Computed values

AMSET (on r2SCAN's bands) gives ullmannite-type IrSbS (wavelength: 355, thickness: 2000, diameter: 80, bias: 5, gap: HSE06, bands: semilocal) a μn (photodiode) of 32.5 cm2/V·s and a hole mobility in the photodiode of 165.0 cm2/V·s.
r2SCAN+rVV10 predicts that Na2CuSb (Cmcm) has an E_form of -0.35 eV/atom.
r2SCAN+rVV10 predicts that CsHTe (No. 87) has a net magnetic moment μ of 0.00 μB/atom.
When NbS2 (phase not stated) is measured, the formation enthalpy is -356 kJ/mol (298.15 K). r2SCAN+rVV10 gives NbS₂ (niobium(IV) sulfide) (No. 194) an E_form of -1.22 eV/atom.
DFT (r2SCAN) predicts that the (107) face of Cu₂In₉O₂N₆ (No. 119) has a surface formation energy of 1.00 J m-2.
r2SCAN+rVV10 gives HgMo3Se6 (P-3m1) a net magnetic moment μ of 0.00 μB/atom.
r2SCAN+rVV10 predicts that LiCu4B10C10N10I5 (Pm) has a volume of 14.7 Å³/atom.
HSE06+D3 gives As₂SeS₂ (No. 15) (remark: with a line 82% as strong at 273 cm⁻¹) a position of the strongest Raman peak between 150 and 450 cm⁻¹ (HSE06) of 363 cm^-1.